r2SCAN+rVV10 predicts that the reaction Si-H* + Ru(tmm)(CO)3 → Si-Ru(CO)3(tmm·H)* (Ru(tmm)(CO)3 = tricarbonyl(trimethylenemethane)ruthenium) on (0001) face of beta-Si$_3$N$_4$ carrying 6.0 silicon-hydrogen bonds and 6.0 NH groups per square nanometre (1.50 nm² cell) (remark: this method missed its lab check on barriers; from a constrained structure, not a true saddle) has an activation barrier (from the adsorbed state) of 2.00 eV and a transition-state energy (relative to the separated reactants) of 1.47 eV. optB88-vdW//r2SCAN+rVV10 predicts that the reaction O-H* + Si2H6 → O-SiH2(SiH3)* + H2 on amorphous HfO$_2$ surface with an OH density of 6.7 nm⁻² (1.19 nm² cell) (remark: r2SCAN+rVV10 missed its lab check on barriers; one patch of a glass that a learned potential made) has an activation barrier (from the adsorbed state) of 0.85 eV and a transition-state energy (relative to the separated reactants) of 0.17 eV. HSE06-D3(BJ)//r2SCAN+rVV10 gives the reaction Mo(CO)2(NO)* + H2 → Mo(CO)(NO)(H2)* + CO on methylated amorphous SiO2 (a model of SiOCH), with 2.8 Si-CH3 and 1.4 OH per nm², carrying the product of O-H* + Mo(MeCp)(CO)2(NO) → O-Mo(CO)2(NO)* + MeCpH (1.45 nm² cell) (remark: not checked against measurements; a lower path may exist; one patch of a glass that a learned potential made; the slab may have a lower form) an activation barrier (from the adsorbed state) of 1.84 eV and a transition-state energy (relative to the separated reactants) of 1.80 eV. rev-vdW-DF2//r2SCAN+rVV10 predicts that the reaction MoF6 → MoF5* + F* on TiN(111) slab with NH groups filling all the positions that would continue the N sublattice (0.93 nm² cell) (remark: r2SCAN+rVV10 missed its lab check on barriers; a structure isn't fully relaxed; crowded by its periodic images; the adsorbed molecule is an ion) has an activation barrier (from the adsorbed state) of 1.31 eV. r2SCAN+rVV10 gives the reaction RuCp2 → C10H9Ru* + H* (by C-H scission; RuCp2 = bis(cyclopentadienyl)ruthenium) on clean (0001) facet of Co (0.84 nm² cell) (remark: this method missed its lab check on barriers; a higher saddle may lie on the way; crowded by its periodic images; the adsorbed molecule has a nearly broken bond) an activation barrier (from the adsorbed state) of 0.95 eV. HSE06-D3(BJ)//r2SCAN+rVV10 predicts that the reaction Si-H* + GeCl4 → Si-Cl* + GeHCl3 on H-terminated Si(110) (one H per top-layer Si atom) (1.25 nm² cell) (remark: r2SCAN+rVV10 missed its lab check on barriers) has an activation barrier (from the adsorbed state) of 1.75 eV and a transition-state energy (relative to the separated reactants) of 1.32 eV. r2SCAN+rVV10 predicts that the reaction Ru(dmbd)(CO)3 → Ru(dmbd)(CO)2* + CO* (Ru(dmbd)(CO)3 = tricarbonyl(2,3-dimethylbutadiene)ruthenium) on bare TiC(100) slab (1.21 nm² cell) (remark: this method missed its lab check on barriers) has an activation barrier (from the adsorbed state) of 1.12 eV and a transition-state energy (relative to the separated reactants) of -1.00 eV. RPBE//r2SCAN+rVV10 predicts that the reaction Mo(cht)(CO)3 → C10H7MoO3* + H* (by C-H scission, on the surface's metal atoms; Mo(cht)(CO)3 = tricarbonyl(cycloheptatriene)molybdenum) on clean c-TaN(100), distorted (1.54 nm² cell) (remark: r2SCAN+rVV10 missed its lab check on barriers; a structure isn't fully relaxed; its electronic state is in doubt; the adsorbed molecule has a nearly broken bond; the ideal slab's distortion is peculiar to this cell) has an activation barrier (from the adsorbed state) of 1.00 eV. rev-vdW-DF2//r2SCAN+rVV10 gives the reaction Hf(NMe2)4 → C8H23HfN4* + H* (by C-H scission; Hf(NMe2)4 = tetrakis(dimethylamido)hafnium) at a full inhibitor layer of (3-aminopropyl)triethoxysilane (bound by APTES → SiC7H18NO2* + C2H5O*; 1.3 per nm²) on clean (110) facet of W (1.48 nm² cell) (remark: not checked against measurements; its electronic state is in doubt; the reference layer relaxed to a lower form) an activation barrier (from the adsorbed state) of 1.94 eV. ωB97M-V//r2SCAN+rVV10 predicts that the reaction MoF5* + H2 → MoHF4* + HF on amorphous WO3 with 4.1 OH per nm² (a model of tungsten's native oxide), carrying the product of MoF6 → MoF5* + F* (1.46 nm² cell) (remark: not checked against measurements; a higher saddle may lie on the way; an unconfirmed saddle; one patch of a glass that a learned potential made; the precursor's own reaction is doubtful) has an activation barrier (from the adsorbed state) of 1.74 eV and a transition-state energy (relative to the separated reactants) of 1.60 eV. r2SCAN+rVV10 gives the reaction Ru(tmm)(CO)3 → Ru(tmm)(CO)2* + CO (Ru(tmm)(CO)3 = tricarbonyl(trimethylenemethane)ruthenium) on (3 OH + 1 H$_2$O) per 4 top Ga atoms on GaN(0001) (1.05 nm² cell) (remark: this method missed its lab check on barriers; the polar slab has an unscreened field; the slab has a lower form) an activation barrier (from the adsorbed state) of 1.71 eV and a transition-state energy (relative to the separated reactants) of 1.18 eV. r2SCAN+rVV10 predicts that the reaction Mo(cht)(CO)3 → Mo(cht)(CO)2* + CO (Mo(cht)(CO)3 = tricarbonyl(cycloheptatriene)molybdenum) on hydroxylated monoclinic ZrO2(-111), with 4.5 bridging OH per nm² (1.33 nm² cell) (remark: this method missed its lab check on barriers; a lower, reacted state exists; includes a rearrangement of the surface; the saddle may be that of another motion) has an activation barrier (from the adsorbed state) of 1.96 eV.